Calculations on a neutral Te monovacancy (V_Te) (site 2 of 3) in Sb4SeTe5 (space group P-1, triclinic) (30-atom cell, chemical potentials of the pure elements) with PBE+D3 (remark: doubtful: it includes the strain energy of another functional's geometry) yield an E_f of 1.28 eV.
Calculations on a neutral Ga vacancy (site 2 of 2) in In2Ga2AlN5 (space group R3m) (40-atom cell, from the pure elements) with LDA yield an E_f of 5.06 eV.
Calculations on a neutral Cl-on-Sn antisite in vacancy-ordered double perovskite Rb2SnCl6 (space group Fm-3m) (36-atom cell, from the pure elements) with PBE+D3(BJ) (remark: doubtful: it includes the strain energy of another functional's geometry) yield an E_f of 6.77 eV.
Calculations on a neutral Te monovacancy (V_Te) (site 2 of 5) in Ga7Te10 (space group R32, rhombohedral) (tellurium-rich, 34 atoms/cell) with r2SCAN yield an E_f of 1.21 eV.
Calculations on a neutral C monovacancy (V_C) (next to 2 Mo, 1 Nb and 3 Zr) in MoNbZr2C4 (space group C2/m, monoclinic) (32-atom cell, chemical potentials of the pure elements) with PBE yield an E_f of -0.11 eV.
With vdW-DF-cx, we obtain for neutral antisite Cu on the S sublattice (Cu_S) (next to 3 Cu) in TiCuNa2S4 (space group P-6m2, hexagonal) (32-atom cell, chemical potentials of the pure elements) (remark: doubtful: it includes the strain energy of another functional's geometry) an E_f of 3.66 eV.
Calculations on a neutral Ge monovacancy (V_Ge) in cubic dicalcium germanide (germanium-rich, 48 atoms/cell) with r2SCAN yield an E_f of 3.40 eV.
Calculations on a neutral Si monovacancy (V_Si) (next to 9 Si, 3 Ti and 2 W) in WTiSi4 (space group F222, orthorhombic) (36-atom cell, chemical potentials of the pure elements) with PBEsol yield an E_f of 1.68 eV.
With MACE-MPA-0+D3(BJ) (machine-learned potential), we obtain for a neutral Sb monovacancy (V_Sb) (6-fold site) in Sb4S3Te3 (space group P-1, triclinic) (30-atom cell, chemical potentials of the pure elements) an E_f of 0.88 eV.
Calculations on a neutral O interstitial in Co3NiSi8 (space group I4/mmm) (24-atom cell, from the pure elements) with r2SCAN (remark: doubtful: it includes the strain energy of another functional's geometry) yield an E_f of -0.99 eV.
Calculations on a neutral Sc-on-Mg antisite in B2 MgSc (space group Pm-3m) (32-atom cell, Mg-rich) with PBEsol yield an E_f of 0.60 eV.
Calculations on neutral antisite Pd on the Pt sublattice (Pd_Pt) in PdPtSi (space group I-4m2, tetragonal) (24-atom cell, chemical potentials of the pure elements) with MACE-MPA-0 (machine-learned potential) (remark: doubtful) yield an E_f of 0.17 eV.
With PBEsol, we obtain for a neutral Sn vacancy in SnSi2Ge3 (space group P3m1) (24-atom cell, from the pure elements) an E_f of 1.75 eV.
Calculations on a neutral N monovacancy (V_N) (site 6 of 6) in AlIn5N6 (space group P3m1, trigonal) (36-atom cell, chemical potentials of the pure elements) with SevenNet-0 (machine-learned potential) yield an E_f of 1.95 eV.
Calculations on a neutral In interstitial in In5NAs4 (space group Cm) (30-atom cell, from the pure elements) with PBE (remark: doubtful: a reported test of magnetic order or of stability may not show what is said of it) yield an E_f of -0.32 eV.
With PBEsol, we obtain for a neutral O monovacancy (V_O) (next to 1 Mg and 2 Si) in ZnMgSi2O6 (space group R3, rhombohedral) (40-atom cell, chemical potentials of the pure elements) an E_f of 6.46 eV.
Calculations on a neutral Zr interstitial in Zr3Te2S (space group R32) (24-atom cell, from the pure elements) with PBE (remark: doubtful: the reference from which the result counts may be unsound) yield an E_f of 3.93 eV.
Calculations on a neutral N interstitial in InGa4AlN6 (space group Cm) (36-atom cell, from the pure elements) with PBEsol+D3 (remark: doubtful: it includes the strain energy of another functional's geometry) yield an E_f of 3.35 eV.
Calculations on a neutral N monovacancy (V_N) (site 2 of 6) in Ga5InN6 (space group Cm, monoclinic) (36-atom cell, chemical potentials of the pure elements) with PBEsol yield an E_f of 3.83 eV.
Calculations on a neutral O monovacancy (V_O) in B1 magnesium monoxide (magnesium-rich, 32 atoms/cell) with r2SCAN+D4 yield an E_f of 1.50 eV.
With PET-OMAD-S (machine-learned potential), we obtain for a neutral N monovacancy (V_N) (next to 1 Sc and 4 Y) in AlSc3Y2N6 (space group Cm, monoclinic) (36-atom cell, chemical potentials of the pure elements) an E_f of 3.43 eV.
Calculations on a neutral Sn-on-Ti antisite in TiSn2Se6 (space group P-3m1) (36-atom cell, from the pure elements) with r2SCAN (remark: doubtful: it includes the strain energy of another functional's geometry) yield an E_f of 2.82 eV.
With MACE-MPA-0 (machine-learned potential), we obtain for a neutral Al vacancy in GaAlAsSb (space group Pmm2) (32-atom cell, from the pure elements) an E_f of 1.75 eV.
Calculations on a neutral Al monovacancy (V_Al) in AlGa3O6 (space group R3, rhombohedral) (40-atom cell, chemical potentials of the pure elements) with PBE yield an E_f of 11.76 eV.